First-principles data

compound	system	functional	mean Bader net atomic charge on zirconium [e]	mean Bader net atomic charge on oxygen [e]
ZrO₂, polar orthorhombic phase (Pca21)	coherent with the (001) plane of the polar phase at +1% biaxial strain, in its own most stable orientation	r2SCAN+rVV10	2.69	-1.35